Computed values

OH-terminated amorphous InGaZnO₄ (6.9 OH/nm²), reaction O-AlMe(OiPr)* + H2O → O-Al(OH)(OiPr)* + CH4 (co-reactant's ligand exchange; following O-H* + AlMe2(OiPr) → O-AlMe(OiPr)* + CH4; the grafted Al is bonded to two O of the surface), 1.16 nm² cell / transition-state theory on rev-vdW-DF2//r²SCAN+rVV10 (remark: r2SCAN+rVV10 missed its lab check on barriers; one patch of a glass that a learned potential made) / log10 of the rate in s⁻¹ per unoccupied site for gas-phase reactant at 1 Torr crossing the barrier at 100 °C: -4.1 / log10 of the rate in s⁻¹ per unoccupied site for gas-phase reactant at 1 Torr crossing the barrier at 200 °C: -2.8 / log10 of the rate in s⁻¹ per unoccupied site for gas-phase reactant at 1 Torr crossing the barrier at 300 °C: -2.0 / log10 of the rate in s⁻¹ per unoccupied site for gas-phase reactant at 1 Torr crossing the barrier at 400 °C: -1.4 / log10[k(100 °C)/s⁻¹], starting from the adsorbed state: -3.4 / log10[k(200 °C)/s⁻¹], starting from the adsorbed state: -0.1